Calculated properties

| Crystal | Symmetry | Functional | Remark | Result |
|---|---|---|---|---|
| Ta₃Sn | Pm3̄n | r2SCAN | - | volume-normalized absorption cross section of a small nanosphere in water (400–700 nm) 12 μm²/μm³; volume-normalized absorption cross section of a small nanosphere in water (700–1350 nm) 4.5 μm²/μm³ |
| BiNiTe | Pmn2₁ | r2SCAN | - | 5s orbital population per Te atom (occupied states) 1.9; EF-referenced center of mass of the occupied Te 5s partial DOS -11.86 eV; 5p orbital population per Te atom (occupied states) 4.3; EF-referenced center of mass of the occupied Te 5p partial DOS -3.68 eV |
| InGaS₃ | C2/m | r2SCAN+rVV10 | - | shortest Ga–S bond length 2.22 Å; shortest In–S bond length 2.50 Å |
| La₂NiPd₄Sb₃ | P4̄m2 | r2SCAN | - | intraband plasma frequency 2.69 eV; root-mean-square Fermi velocity 3.30 ×10⁵ m/s; bulk resistivity × electron mean free path 26.0 ×10⁻¹⁶ Ω m²; min. plasma freq. 1.61 eV; ħω_p (max) 3.09 eV; ρλ product along the best axis 20.3 ×10⁻¹⁶ Ω m² |
| Sr₃ScAs₃ | Pnma | r2SCAN+rVV10 | - | ΔEf -1.45 eV per atom |
| KMnTiS₃ | P1̄ | r2SCAN shifted to the HSE06 gap | - | long-wavelength index of refraction 2.56; high-frequency dielectric constant ε∞ 6.57; n(589 nm) 3.04; long-wavelength refractive-index anisotropy 0.562; Δn at 589 nm 1.668; absorption threshold for vertical transitions at α = 1 μm⁻¹ 1.81 eV |
| BaCuAl₂ | R3m | r2SCAN | metallic, and in good metals electrons carry most of the heat | B/G 1.74; speed of longitudinal sound waves 4.54 km s⁻¹; transverse speed of sound 2.59 km s⁻¹; Debye-averaged speed of sound 2.88 km s⁻¹; θ_Debye 293 K; minimum lattice thermal conductivity 0.63 W/m-K |
| Ce(SO4)(OH) | P21/c | r2SCAN+U | - | E(VB) − E(VB−1) in the spin channel of the valence-band maximum 0.00 eV; absolute VBM↑–VBM↓ separation 2.43 eV |